With HSE06 ΔSCF on r2SCAN+rVV10 geometries, we obtain for a surface Zr atom (bonded to 6 O, and to N of the adsorbate; 1.3 Å below the adsorbate-free surface's top heavy atom) beside intact adsorbed SiMe2(NMe2)2 on hydroxylated (-111) surface of monoclinic ZrO2 with 4.5 bridging OH groups per nm² (areal coverage of 0.75 per square nanometer) (remark: its lab check passed, but had no case like this; its calibration, in a metal, may not carry over; a bond of the surface opens; less sure for a transition metal in a compound) a core-level Zr 3d5/2 binding energy (from the vacuum level of the adsorbate-free surface, calibrated to one measured line) of 186.36 eV.